First-principles data

formula  symmetry  system  theory  remark  result
rhombohedral SrTiF6  R-3m  -  PBEsol  doubtful  harmonic mean of the directional hole effective masses 2.826 m_e
Ba3Cu4P4  P-3m1  neutral B interstitial, 33-atom cell, from the pure elements  r2SCAN+SOC  doubtful: it includes the strain energy of another functional's geometry  defect formation energy 0.25 eV
cubic SrLaCoH6  F-43m  -  r²SCAN  doubtful: it includes the strain energy of another functional's geometry  formation energy per atom -0.57 eV/atom
Mn2CoO6  -  Fe substituting for Mn in a sheet, 25% Fe  HSE03  not the ground state; doubtful  maximum local spin moment 3.028 μ_B
rhombohedral AgTlO2 (11-20) surface  R-3m  d_slab = 6.9 Å  r²SCAN  -  nearest-neighbor distance averaged over all atoms 2.086 angstrom; film thickness measured between the outermost atomic centers 5.178 angstrom; smallest interatomic separation 2.055 angstrom
monoclinic La2Ir2Ni  C2/m  Ag(Ir) center, substituted fraction x = 1/12  HSE06  doubtful: it includes the strain energy of another functional's geometry  substitutional energy 1.16 eV
orthorhombic Mo2S3Te  Pmc21  -  sX-LDA  -  calculated energy gap 0.96 eV
YNi3Zn2  Cmmm  Hf substituting for Y, 1 in 6  PET-OMAD-S (machine-learned potential)  -  substitutional energy 0.58 eV
tetragonal Ca2LaIn9  P4/mmm  Zn(In) center (site 4 of 4), substituted fraction x = 1/18  PBEsol  -  substitutional energy 0.50 eV
cubic NbPdCu4  F-43m  Mn(Nb) center, substituted fraction x = 1/4  HSE06  -  near-Fermi-level density of states (DOS, window half-width ≈ 0.4 eV) 0.355 states/eV per atom; spin polarisation near the Fermi level -0.73 %; net spin magnetic moment per cell 4.228 μ_B; maximum local spin moment 4.527 μ_B
GaAl5As5Sb  Pm  -  HSE06  -  calculated largest energy gap near the Fermi level 1.482 eV; calculated electronic gap between occupied and empty levels 1.482 eV
rhombohedral La8As5S3  R-3m  La(i)× center, 32-atom supercell  optB88-vdW  -  near-Fermi-level density of states (DOS, window half-width ≈ 0.4 eV) 0.390 states/eV per atom
hexagonal Ti4InBiN2 (11-20) surface  P-6m2  d_slab = 6.4 Å  r²SCAN  -  electron work function 3.69 eV
tetragonal Cs2LiAgBr4  P4mm  -  M11  -  median photon energy of the optical transitions 15.20 eV
perovskite InCrO3 (100) surface  -  d_slab = 8.0 Å  r²SCAN  not the ground state  total magnetic moment per atom 0.60 μB per atom
Na3Cu3P2Se2S6  P1  -  PBEsol+D3  doubtful  harmonic mean of the directional hole effective masses 1.048 m_e